crystal; space group; method; result
CaMgTe₂; Pmmn, No. 59; r2SCAN+rVV10; "nearest neighbours (Mg–Te) 2.94 Å; nearest neighbours (Ca–Te) 3.10 Å"
Gd₂Re₃B₆; C2/c, No. 15; r2SCAN; "sizes of spin moments (with spin-orbit coupling, Gd) 6.95 μB; net spin moment (with spin-orbit coupling) 13.83 μB per formula unit"
Ba2HfF8; Pnma; r2SCAN; formation energy -4.23 eV per atom
ZnCo₃O₇; R-3, No. 148; r2SCAN+U; "mean Bader basin volume (Zn) 10.5 Å³; mean Bader basin volume (Co) 6.7 Å³; mean Bader basin volume (O) 11.6 Å³"